Q: What does r²SCAN give for Co-for-Ni substitution at the Σ5 (310)[001] symmetric tilt grain boundary in NiAl of CsCl type (substituting on the most open Ni site, one solute atom per 0.78 nm²) (remark: not checked against measurements)?
A: The E_seg relative to a substitutional site in bulk NiAl (negative if bound) is 0.04 eV.

Task: estimate the r²SCAN result for substitutional Si on Al sites at the NiAl(110)/O-terminated α-quartz SiO2(0001) coincidence interface (one solute atom per 1.74 nm², matched at 15:8 surface cells, rotated by 30°, SiO2 strained by 2.9% and 0.8%) (remark: not checked against measurements; an idealized interface, with no sites tried inside the SiO2; the partner has distorted).
Answer: energy change on moving the solute from a substitutional site in bulk NiAl to the most stable segregation site -0.54 eV